When the (010) surface of CdZn4Te5 (Cm) (4.3 Å film) is calculated with r²SCAN, the ionization potential is 5.61 eV.
We ran optPBE-vdW on CuAsTe3 (110) (Cmc2_1) (film thickness 12.4 Å) and found that its ionization potential is 4.56 eV.
We ran GGA-PBEsol on Nb2CuO6 (100) (P-1) (film thickness 10.9 Å) (remark: not the ground state) and found that its ionization potential is 5.71 eV.
We ran r²SCAN on the (010) surface of Cs2Li3Br5 (C2/m) (8.7 Å film) and found that its ionization potential is 6.31 eV.
We ran HISS on Ni3Fr2Te4 (110) (Fmmm) (film thickness 5.7 Å) and found that its ionization potential is 3.32 eV.
When an atomically thin sheet of Mo2WSn2S10 (Cm) (1-layer slab) is calculated with GAM, the ionization potential is 5.63 eV.
We ran WC on AgCs3F4 (100) (Immm) (film thickness 8.1 Å) and found that its ionization potential is 2.96 eV.
When SnGe4Te5 (010) (Cm) (film thickness 8.4 Å) is calculated with HSE06@PBE, the ionization potential is 4.64 eV.
We ran HSE on Ga2In2N3As (010) (Cm) (film thickness 5.1 Å) and found that its ionization potential is 5.52 eV.
We ran HISS on CdBeSe2 (100) (Pna2_1) (film thickness 10.1 Å) and found that its ionization potential is 6.71 eV.
When Sc2Sr2BaO6 (101) (I4/mmm) (film thickness 8.0 Å) is calculated with r²SCAN, the ionization potential is 4.60 eV.
We ran LAK on an atomically thin sheet of Re2SSe2Te (P-1) (number of layers: 2) and found that its ionization potential is 5.16 eV.